DFT results

We ran DFT (r2SCAN) on Rh$_{2}$Sr$_{3}$Zn (space group R$\bar{3}$c) and found that its DOS near E$_{F}$ (about ±0.4 eV) is 0.430 states/eV per atom.
We ran r2SCAN+SOC on La$_{4}$SbSe$_{3}$ (space group I4/mmm) and found that its DOS near E$_{F}$ (about ±0.4 eV) is 0.558 states/eV per atom.
When a neutral indium monovacancy in In$_{3}$Te$_{3}$Y$_{10}$ (space group P$\bar{6}$2m) (simulation box of 32 atoms) is calculated with hybrid DFT (HSE06), the DOS near E$_{F}$ (about ±0.4 eV) is 0.661 states/eV per atom.
We ran OFR2 on a tellurium substitutional on selenium in S$_{6}$Se$_{2}$Ta$_{3}$W (space group Imm2) (1 of 4 replaced) and found that its DOS near E$_{F}$ (about ±0.4 eV) is 0.497 states/eV per atom.
When a cadmium substitutional on boron (next to 4 N) in AsB$_{5}$N$_{4}$ (space group Imm2) (1 of 25 replaced) is calculated with DFT (r2SCAN), the DOS near E$_{F}$ (about ±0.4 eV) is 0.034 states/eV per atom.
We ran DFT (r2SCAN) on Fe$_{2}$Zr (space group I4$_{1}$/amd) (ε$_{biaxial}$ = -1.5%, strain plane (001)) and found that its DOS near E$_{F}$ (about ±0.4 eV) is 0.590 states/eV per atom, its near-E$_{F}$ spin polarization is -8.06 % and its max. atomic spin moment m$_{s}$ is 2.194 μB. Measurements on unstrained Fe2Zr (MgCu2 type, Fd-3m) find an ordered moment of 1.56 μB (for Fe).
When Cu$_{3}$Ga$_{8}$Pd$_{2}$ (space group Cmmm) is calculated with hybrid DFT (HSE06), the DOS near E$_{F}$ (about ±0.4 eV) is 0.268 states/eV per atom.
When AlPt$_{3}$ (space group I4/mcm) is calculated with DFT (r2SCAN), the DOS near E$_{F}$ (about ±0.4 eV) is 0.478 states/eV per atom.
When a nickel substitutional on cobalt in ThCr2Si2-type Co$_{2}$LaP$_{2}$ (with 10% nickel) is calculated with DFT (PBEsol), the DOS near E$_{F}$ (about ±0.4 eV) is 0.774 states/eV per atom, the total magnetic moment per cell is 4.788 μB and the max. atomic spin moment m$_{s}$ is 0.508 μB.
We ran LAK on a neutral platinum-on-indium antisite defect in InPPt$_{4}$ (space group P4/mmm) (simulation box of 24 atoms) and found that its DOS near E$_{F}$ (about ±0.4 eV) is 0.397 states/eV per atom.
We ran hybrid DFT (HSE06) on Fe substituting for Ti in Ti2InN (space group P63/mmc) (1 in 16) and found that its DOS near E$_{F}$ (about ±0.4 eV) is 0.335 states/eV per atom, its near-E$_{F}$ spin polarization is -0.65 %, its total magnetic moment per cell is 2.168 μB and its max. atomic spin moment m$_{s}$ is 3.111 μB.
When a bromine substitutional on boron (3-fold site) in B$_{4}$Ta$_{3}$ (space group Immm) (1 of 20 replaced) is calculated with DFT (PBEsol), the DOS near E$_{F}$ (about ±0.4 eV) is 0.349 states/eV per atom.
We ran DFT (r2SCAN) on BiHf$_{18}$Si$_{11}$ (space group Amm2) and found that its DOS near E$_{F}$ (about ±0.4 eV) is 0.585 states/eV per atom.
We ran BEEF-vdW on MoRh$_{2}$ (space group Pnma) and found that its DOS near E$_{F}$ (about ±0.4 eV) is 0.717 states/eV per atom.
We ran r2SCAN+D3(BJ) on a neutral Cu interstitial in TaW3S5Se3 (space group P3m1) (36-atom cell) and found that its DOS near E$_{F}$ (about ±0.4 eV) is 0.193 states/eV per atom.
We ran BEEF-vdW on a neutral Al vacancy in Cr6AlP (space group Pm-3) (32-atom cell) and found that its DOS near E$_{F}$ (about ±0.4 eV) is 0.737 states/eV per atom.
We ran DFT (r2SCAN) on a vanadium substitutional on molybdenum (14-fold site) in Co$_{3}$Mo$_{4}$ (space group P6/mmm) (with 25% vanadium) (remark: doubtful) and found that its DOS near E$_{F}$ (about ±0.4 eV) is 0.930 states/eV per atom.
When Sc substituting for Zr in CaZrP2 (space group R-3m) (1 in 7) is calculated with DFT (PBEsol), the DOS near E$_{F}$ (about ±0.4 eV) is 0.218 states/eV per atom.
When a neutral platinum monovacancy (site 1 of 3) in Pd$_{3}$Pt$_{5}$ (space group R$\bar{3}$m) (simulation box of 32 atoms) is calculated with vdW-DF3-opt1, the DOS near E$_{F}$ (about ±0.4 eV) is 1.605 states/eV per atom.
We ran BEEF-vdW on a neutral hydrogen interstitial defect in Ba$_{3}$NbO$_{9}$Sc$_{2}$ (space group P$\bar{3}$m1) (simulation box of 30 atoms) and found that its DOS near E$_{F}$ (about ±0.4 eV) is 0.447 states/eV per atom.
We ran DFT (PBEsol) on a neutral Zr-on-Fe antisite in ZrFe4Al8 (space group I4/mmm) (26-atom cell) and found that its DOS near E$_{F}$ (about ±0.4 eV) is 0.579 states/eV per atom, its near-E$_{F}$ spin polarization is -12.98 %, its total magnetic moment per cell is 6.47 μB and its max. atomic spin moment m$_{s}$ is 1.267 μB.
When a lutetium substitutional on palladium in L12 Cu$_{3}$Pd (1 of 8 replaced) is calculated with DFT (PBEsol), the DOS near E$_{F}$ (about ±0.4 eV) is 0.359 states/eV per atom.
We ran DFT (r2SCAN) on a neutral lanthanum monovacancy (14-fold site) in La$_{4}$Mg$_{3}$ (space group P2/m) (simulation box of 28 atoms) and found that its DOS near E$_{F}$ (about ±0.4 eV) is 1.196 states/eV per atom.
When Co$_{5}$Sb$_{4}$ (space group I4/m) is calculated with SOGGA, the DOS near E$_{F}$ (about ±0.4 eV) is 1.024 states/eV per atom, the near-E$_{F}$ spin polarization is -27.11 % and the max. atomic spin moment m$_{s}$ is 1.018 μB.